DFT results

formula; system; theory; remark; adsorption energy for molecular (undissociated) adsorption, negative if favourable [eV]
amorphous HfO2 with 6.7 OH per nm²; "H2O adsorbed on a full inhibitor layer of methanethiol (bound by MeSH + OH* → CH3S* + H2O; 3.3 per nm²), 1.19 nm² cell"; ωB97M-V//r2SCAN+rVV10; "r2SCAN+rVV10 missed its lab check on layers' densities and losses; one patch of a glass that a learned potential made"; -0.58
bare TiN(100); "tricarbonyl(trimethylenemethane)ruthenium adsorbed on a full inhibitor layer of phenylphosphonic acid (bound by PhPO3H2 → PC6H6O3* + ½ H2; 4.5 per nm²), less one molecule per cell,, 1.78 nm² cell"; rev-vdW-DF2//r2SCAN+rVV10; not checked against measurements; -0.48